At the HSE06+D3(BJ) level, monoclinic C₂H₂N₆O₄ in P2₁/c, monoclinic (at p = 4 GPa) shows a calculated smallest direct gap of 4.710 eV.

According to r²SCAN, rhombohedral Pb₄SrTe₅ in R3̄m, rhombohedral has a calculated smallest direct gap of 1.323 eV.

At the optB88-vdW level, tetragonal GaBP₂ in P4̄m2, tetragonal (using the GaBAs₂ cell parameters) shows a calculated smallest direct gap of 1.029 eV.

According to AM05, monoclinic Rb₂Se₅ in C2/m, monoclinic has a calculated smallest direct gap of 1.099 eV.

According to GW (G0W0 from r2SCAN), trigonal Mg₂CdZnS₄ in P3m1, trigonal ((0001) plane strained biaxially by +2.4%, remaining dimensions unchanged) has a calculated smallest direct gap of 3.245 eV.

According to r²SCAN, rhombohedral HgIn₄As₄S in R3m, rhombohedral (remark: doubtful: the gap is so narrow that the bands may be crossed or inverted) has a calculated smallest direct gap of 0.021 eV.

At the DD-RSH-CAM level, tetragonal HfZr₃O₈ in I4̄2m, tetragonal (+0.75% (100) biaxial strain) shows a calculated smallest direct gap of 6.805 eV and a median energy of the optical transitions of 11.00 eV.

According to HISS, orthorhombic C₂Cl₄N₃P in Cmcm, orthorhombic (+0.75% (010) biaxial strain) has a calculated smallest direct gap of 5.492 eV.

At the HSE level, trigonal Sr₃Mg₂Ag₂Sb₄ in P3̄m1, trigonal shows a calculated smallest direct gap of 1.253 eV.

At the HSE level, trigonal InBN₂ in P3m1, trigonal shows a calculated smallest direct gap of 1.899 eV and a hole mass (harmonic mean over directions) of 0.517 m_e.

At the GGA-PBEsol level, cubic CaTiF₆ (calcium hexafluorotitanate) in Fm3̄m, cubic (+1% (001) biaxial strain) shows a calculated smallest direct gap of 4.809 eV.

At the RS-DDH level, rhombohedral CsBrF₆ (cesium hexafluorobromate) in R3̄m, rhombohedral shows a calculated smallest direct gap of 7.188 eV.

At the N12-SX level, 1T-SnSe2 in P-3m1 shows a calculated smallest direct gap of 1.911 eV and a hole mass (harmonic mean over directions) of 0.424 m_e. In the lab, SnSe2 (P-3m1) shows a smallest direct gap of 1.62 eV (CdI2 type (C6), direct transition, optical absorption).

According to DD-r2SCANH, Na2UF8 in I4/mmm has a calculated smallest direct gap of 8.287 eV.

According to BEEF-vdW, rhombohedral CdSiBr₆ in R3̄, rhombohedral has a calculated smallest direct gap of 1.155 eV.

At the optB88-vdW level, MgZn3Hg2Te6 in C2 shows a calculated smallest direct gap of 0.687 eV.

At the TASK level, monoclinic K₄TlInCl₆ in C2/m, monoclinic (+1.5% (010) biaxial strain) shows a calculated smallest direct gap of 5.179 eV.

According to rVV10, triclinic C₁₂H₁₀N₂Te₂ in P1, triclinic (remark: doubtful: the cell isn't fully relaxed) has a calculated smallest direct gap of 1.457 eV.

According to r2SCANh, orthorhombic SrCu₃InS₄ in Ama2, orthorhombic has a calculated smallest direct gap of 1.919 eV and a median energy of the optical transitions of 6.082 eV.

According to mTASK, Na2ScInCl6 in R3 (+2.25% uniaxial strain along [1-100]) has a calculated smallest direct gap of 3.627 eV.

At the HSE06+D3 level, monoclinic O₂IF in Cc, monoclinic (remark: doubtful: two programs disagree under rev-vdW-DF2) shows a calculated smallest direct gap of 4.449 eV.

At the DD-r2SCANH level, monoclinic C₂H₆Mg in P2₁/c, monoclinic shows a calculated smallest direct gap of 6.416 eV.

At the optB86b-vdW level, CdI2-type nickel dioxide (remark: doubtful: it relaxed to a cell whose proportions differ from the given one's by over 8%) shows a calculated smallest direct gap of 0.977 eV.

According to GFN1-xTB (tight binding), tetragonal Ge (germanium) in P4₃2₁2, tetragonal has a calculated smallest direct gap of 0.537 eV.